Computed values

Calculations on tetragonal manganese aluminum boride (P4/mbm, #127) with PBEsol+DMFT yield a largest long-lived d-shell local moment in the paramagnetic state of 0.514 μ_B and a maximum equal-time d-shell moment of 1.854 μ_B.

With r2SCAN+SOC, we obtain for the (010) surface plane of orthorhombic Ba2SrPd (Immm, #71) (12.1 Å film) a workfunction of 2.27 eV.

With HSE06, we obtain for hexagonal Sc3RhIn3Sn2 (P-62m, #189) a N(E) within ~0.2 eV of E_F of 0.266 states/eV per atom.

Calculations on the (100) surface plane of tetragonal RuRh4Pt4 (I4/mmm, #139) (4.1 Å film) with PET-OMat-S (machine-learned potential) yield a surface energy per unit area of 2.19 J/m2.